{"formula": "SrCa2Zn3", "sg": "P4/mmm", "xc": "r2SCAN", "E_f [eV/atom]": -0.20}
{"formula": "LiHAt", "sg": "C2/m", "xc": "r2SCAN shifted to the HSE06 gap + spin-orbit coupling", "zero-frequency electronic refractive index": 1.85, "high-frequency dielectric constant": 3.44, "refractive index n (λ = 589 nm)": 1.92, "optical birefringence (λ → ∞)": 0.052, "589 nm birefringence": 0.061, "Abbe value": 18}
{"formula": "CaCo2Ga", "sg": "R-3m", "xc": "r2SCAN", "E_f [eV/atom]": -0.17}
{"formula": "Nb15W", "sg": "Cmmm", "xc": "r2SCAN", "niobium 4d density of states at the Fermi energy per eV per niobium atom": 1.13, "tungsten 5d density of states at the Fermi energy per eV per tungsten atom": 0.75}